r²SCAN + SOC predicts that rubidium calcium zinc fluoride (Rb₄CaZn₃F₁₂) in Im-3m has a valence spin splitting of 0.00 meV, a valence spin splitting coefficient α of 0.00 eV Å, a conduction spin splitting of 0.00 meV and a conduction spin splitting coefficient α of 0.00 eV Å.
r²SCAN+U gives Co₂SiO₄ in Imma an elastic constant (C44) of 77.1 GPa, an elastic constant (C55) of 82.7 GPa and an elastic constant (C66) of 77.4 GPa.
r²SCAN+rVV10 gives ZnInBi intermetallic in F-43m an absorption of a small sphere in water (400 to 700 nm) of 13 μm²/μm³ and an absorption of a small sphere in water (700 to 1350 nm) of 2.0 μm²/μm³.
r²SCAN+rVV10 predicts that Cs3Ba2NpSe6 in C2/m has a mean electron effective mass of 4.30 electron masses.